DFT results

Crystal, Case, Theory, Remark, Result
SF₆ on rutile TiO₂(110) with a fluorinated surface of 5.2 terminal and 5.2 bridging F per nm², "undissociated, 0.87 molecules/nm²", r2SCAN+rVV10, "the surface is metastable, as it has a lower form", "shortest nonbonded distance from F of the adsorbed species to Ti of the substrate surface 3.61 Å; largest S-F bond length change, adsorbed minus free molecule 0.004 Å"
"CF₄ on O-terminated TiN(111), with 1 ML O in the next-layer N sites and 1/3 of the O atoms capped by H", "undissociated, 1.08 molecules/nm²", r2SCAN+rVV10, an idealized termination, "shortest nonbonded distance from F of the adsorbed species to Ti of the substrate surface 3.71 Å; largest C-F bond length change, adsorbed minus free molecule 0.002 Å"